Simulation summary

## clean (010)-oriented NiSi surface (Pnma convention, b shorter than a and c), surface Ni atom (bonded to 4 Si, and to N of the adsorbate; 0.3 Å above the adsorbate-free surface's top heavy atom) beside intact adsorbed N2, adsorbed at a surface density of 0.89 × 10¹⁴ per cm²
r²SCAN ΔSCF on r²SCAN+rVV10 geometries results
remark: its lab check passed, but had no case like this; the thin slab distorts; the surface is metastable, as it has a lower form
binding energy offset of the nickel 2p3/2 photoemission peak from the substrate's own peak: -0.53 eV
initial-state component of the Ni 2p3/2 binding energy shift with respect to the substrate line: -0.47 eV
core-hole screening contribution to the Ni 2p3/2 BE shift relative to the substrate signal: -0.06 eV